Simulation summary

rock-salt strontium sulfide (Fm-3m), at 4 GPa by PBEsol => G_VRH 39.06 GPa, aggregate Young's modulus Y (VRH) 98.81 GPa, elastic stiffness constant C11 165.2 GPa, elastic stiffness constant C12 22.50 GPa, elastic stiffness constant C44 25.48 GPa
beta-mercury sulfide by PBEsol => G_VRH 15.88 GPa, aggregate Young's modulus Y (VRH) 43.79 GPa, elastic stiffness constant C11 71.12 GPa, elastic stiffness constant C12 54.68 GPa, elastic stiffness constant C44 24.63 GPa, VRH Poisson's ratio 0.379; vs measured: C11 = 81.3 GPa (cubic), C12 = 62.2 GPa (β, 300 K), C44 = 26.4 GPa (β, 300 K)
Al2PN (R3m) by PET-OMAD-S (machine-learned potential) => G_VRH 47.97 GPa, aggregate Young's modulus Y (VRH) 126.3 GPa, elastic stiffness constant C11 170.2 GPa, elastic stiffness constant C12 79.71 GPa, elastic stiffness constant C13 70.56 GPa, elastic stiffness constant C33 269.8 GPa
cubic boron phosphide, at 5 GPa by PBEsol => G_VRH 169.5 GPa, aggregate Young's modulus Y (VRH) 390.9 GPa, elastic stiffness constant C11 368.7 GPa, elastic stiffness constant C12 97.50 GPa, elastic stiffness constant C44 196.8 GPa; vs measured: BP (F-43m) at ambient pressure: shear modulus = 136 GPa, Young's modulus = 324 GPa, C12 = 100 GPa (293 K); BP (cubic, F-43m) at ambient pressure: C11 = 315 GPa (single crystal, 298 K); BP (zincblende, F-43m) at ambient pressure: C44 = 160 GPa (298 K, Brillouin scattering)
CdI2-type ZnH2O2 by PBE+D3(BJ) => G_VRH 33.09 GPa, aggregate Young's modulus Y (VRH) 83.75 GPa, elastic stiffness constant C11 144.8 GPa, elastic stiffness constant C12 70.68 GPa, elastic stiffness constant C13 22.16 GPa
CuZn2O3 (I4/mmm) by SevenNet-l3i5 (machine-learned potential) => G_VRH 50.05 GPa, aggregate Young's modulus Y (VRH) 137.1 GPa, elastic stiffness constant C11 258.6 GPa, elastic stiffness constant C12 115.6 GPa, elastic stiffness constant C13 154.8 GPa, elastic stiffness constant C33 212.1 GPa
AuCu3-type LaBi3 by PET-OMAD-S (machine-learned potential) => G_VRH 9.95 GPa, aggregate Young's modulus Y (VRH) 28.04 GPa, elastic stiffness constant C11 56.96 GPa, elastic stiffness constant C12 47.88 GPa, elastic stiffness constant C44 16.72 GPa, VRH Poisson's ratio 0.408
MgZnTe2 (P-4m2) by PBEsol => G_VRH 16.08 GPa, aggregate Young's modulus Y (VRH) 42.93 GPa, elastic stiffness constant C11 70.33 GPa, elastic stiffness constant C12 22.69 GPa, elastic stiffness constant C13 36.11 GPa
rock-salt KCl (Fm-3m) by LDA => G_VRH 11.75 GPa, aggregate Young's modulus Y (VRH) 30.36 GPa, elastic stiffness constant C11 59.44 GPa, elastic stiffness constant C12 6.76 GPa, elastic stiffness constant C44 6.37 GPa; vs measured: shear modulus = 10.2 GPa (polycrystal, 99% dense), Young's modulus = 24.25 GPa (NaCl structure, polycrystal, 298 K, Voigt-Reuss-Hill average of single-crystal constants, from single-crystal elastic constants), C11 = 40 GPa (NaCl type, single crystal), C12 = 6.9 GPa (cubic, single crystal, 298 K, adiabatic), C44 = 6.3 GPa (NaCl type, single crystal, 298 K)
Cu2InAlO4 (R-3m) by PBEsol => G_VRH 48.57 GPa, aggregate Young's modulus Y (VRH) 131.7 GPa, elastic stiffness constant C11 199.3 GPa, elastic stiffness constant C12 86.79 GPa, elastic stiffness constant C13 111.7 GPa
rock-salt beryllium oxide by PBEsol => G_VRH 165.0 GPa, aggregate Young's modulus Y (VRH) 406.5 GPa, total energy per atom referenced to the wurtzite (B4) structure 425.7 meV per atom, VRH Poisson's ratio 0.232; vs measured: BeO (P63mc): Young's modulus = 310 GPa (ceramic, 98% BeO), Poisson's ratio = 0.26 (ceramic, 99.5% BeO); BeO (wurtzite, P63mc): shear modulus = 167 GPa
distrontium silicide (Sr2Si) (Pnma) by PET-OMAD-S (machine-learned potential) => G_VRH 21.40 GPa, aggregate Young's modulus Y (VRH) 51.55 GPa, VRH Poisson's ratio 0.205, vL (polycrystal) 4.043 km/s, transverse acoustic velocity vT in polycrystalline form 2.463 km/s, θD from elastic constants 255.4 K
NaLiS (F-43m) by PBE => G_VRH 11.60 GPa, aggregate Young's modulus Y (VRH) 31.15 GPa, maximum phonon frequency at Γ (simulation cell) 349.4 cm⁻¹, ΔE_mix vs. Fm-3m Li2S and Fm-3m Na2S 76.65 meV per atom, VRH Poisson's ratio 0.343, vL (polycrystal) 5.313 km/s
beta-lithium nitride, ε_[1-100] = +3%, uniaxial by PBEsol => G_VRH 42.14 GPa, aggregate Young's modulus Y (VRH) 102.8 GPa, strain energy 2.060 meV per atom, applied uniaxial stress (σ > 0 for tension) 2.358 GPa, VRH Poisson's ratio 0.220
Ga2AlP2As (P3m1) by GFN1-xTB (tight binding) => G_VRH 32.10 GPa, aggregate Young's modulus Y (VRH) 81.78 GPa, elastic stiffness constant C11 109.6 GPa, elastic stiffness constant C12 41.86 GPa, elastic stiffness constant C13 30.67 GPa, elastic stiffness constant C33 116.8 GPa
MgCu2-type SrAl2 (Fd-3m) by PET-OMAD-S (machine-learned potential) => G_VRH 35.79 GPa, aggregate Young's modulus Y (VRH) 86.42 GPa, elastic stiffness constant C11 97.78 GPa, elastic stiffness constant C12 24.91 GPa, elastic stiffness constant C44 35.37 GPa, VRH Poisson's ratio 0.207